α-cristobalite SiO2(101) with 4.9 single silanols per nm², reaction O-SiH2(NEt2)* + NH2 → O-SiH2(NEtCHMe)* + NH3 (hydrogen abstraction by a radical; following O-H* + SiH2(NEt2)2 → O-SiH2(NEt2)* + HNEt2; the grafted Si is bonded to one O of the surface), 1.63 nm² cell by r2SCAN+rVV10 => zero-point energy correction to the activation barrier from the adsorbed state -0.08 eV, ZPE contribution to the barrier height measured from the separated reactants -0.03 eV, ZPE correction to the reaction energy from separated reactants to separated products 0.03 eV
otherwise clean Si(001)-2×1 at ε∥ = +3.0%, reaction H* + H* → H2(g) (recombinative desorption) at neighbouring atoms of two dimers in one row (Si-H and Si-H), 2.51 nm² cell by r2SCAN+rVV10 (remark: a bare dimer is flat rather than buckled in some state; on this stretched face a flat dimer may be lower) => change in activation barrier due to zero-point energy -0.10 eV, zero-point vibrational energy (ZPVE) correction to the reaction energy for forming the separated products -0.17 eV
clean Si(001)-2×1 covered by a two-atomic-layer Ge overlayer, reaction GeH4(g) → GeH3* + H* (dissociative adsorption) at the two atoms of one dimer (bare Ge and bare Ge), 2.36 nm² cell by r2SCAN+rVV10 => zero-point energy correction to the activation energy from the adsorbed state -0.05 eV, zero-point vibrational energy (ZPVE) correction to the TS energy, relative to the separated reactants -0.03 eV, ZPE correction to the adsorption energy of the unreacted adsorbed state 0.02 eV, ΔE_ZPE of the product state, referenced to the separated reactants 0.03 eV
zinc-blende ZnS(110), with one H2S for each top Zn, a third of them split into SH and H, reaction S-H* + HfCl4 → S-HfCl3* + HCl (first ligand exchange), 1.22 nm² cell by r2SCAN+rVV10 => zero-point energy correction to the activation energy from the adsorbed state -0.04 eV, zero-point vibrational energy (ZPVE) correction to the TS energy, relative to the separated reactants -0.02 eV, ZPE correction to the adsorption energy of the unreacted adsorbed state 0.03 eV, ZPE correction to the reaction energy, separated reactants → separated products -0.05 eV
bare rutile SnO2(110), reaction HfCl4 → HfCl3* + Cl* (dissociative adsorption), 1.29 nm² cell by r2SCAN+rVV10 (remark: sensitive to the slab's thickness; the saddle may be that of another motion) => zero-point energy correction to the activation energy from the adsorbed state -0.02 eV, zero-point vibrational energy (ZPVE) correction to the TS energy, relative to the separated reactants 0.02 eV
fluorinated ZnO(10-10) in the wurtzite structure, 11.9×10¹⁴ F/cm², ligand transfer F* + BBr3 → Br* + BFBr2, which hands Br to a top Zn atom (originally bonded to 4 F and 1 O), 1.34 nm² cell by r2SCAN+rVV10 (remark: the surface is metastable, as it has a lower form) => zero-point correction to the activation barrier from the adsorbed state -0.05 eV, ZPE correction to ETS (referenced to separated reactants) 0.00 eV, ZPE correction to the adsorption energy before reaction 0.03 eV, ZPE correction to the reaction energy (separated reactants → separated products) 0.02 eV
4H-SiC(000-1):H, reaction SiHCl(g) + H* → SiH2Cl* (insertion in a surface bond) at a surface C atom, 0.98 nm² cell by r2SCAN+rVV10 => zero-point energy correction to the activation energy from the adsorbed state -0.04 eV, zero-point vibrational energy (ZPVE) correction to the TS energy, relative to the separated reactants -0.05 eV, ZPE correction to the adsorption energy of the unreacted adsorbed state 0.00 eV, ΔE_ZPE of the product state, referenced to the separated reactants 0.06 eV
GaN(000-1)-(2×2)-Ga_ad, clean surface, reaction CH4(g) → CH3* + H* (dissociative adsorption; CH3 goes to the Ga adatom and H to the N rest atom) at an adatom and the nearest rest atom (bare Ga and bare N), 1.05 nm² cell by r2SCAN+rVV10 => zero-point energy correction to the activation energy from the adsorbed state -0.13 eV, zero-point vibrational energy (ZPVE) correction to the TS energy, relative to the separated reactants -0.10 eV, ZPE correction to the adsorption energy of the unreacted adsorbed state 0.03 eV, ΔE_ZPE of the product state, referenced to the separated reactants 0.08 eV